First-principles data

Q: What does r2SCAN + spin-orbit coupling give for holes in In₂Bi₄S₉ (No. 165) (remark: The undoped crystal's own electrons and holes change the coefficient by 10 μV/K or more up to 10¹⁸ per cm³ at 600 K and up to 10¹⁹ at 900 K, and the second set's often at heavier doping and lower temperature too. Those values hang on the gap, and on giving electrons and holes the same relaxation time. r2SCAN usually makes a gap too narrow. HSE06 gives these bands a gap of 0.86 eV)?
A: The thermopower S with 1e+18 carriers/cm³ at 600 K is 526 μV K⁻¹, the thermopower S with 1e+19 carriers/cm³ at 600 K is 346 μV K⁻¹, the thermopower S with 1e+20 carriers/cm³ at 600 K is 163 μV K⁻¹ and the thermopower S with 1e+21 carriers/cm³ at 600 K is 45 μV K⁻¹.

Q: What does r2SCAN+rVV10 give for GdTe (No. 225) (remark: without LO-TO splitting)?
A: The top zone-centre optical mode is 155 1/cm.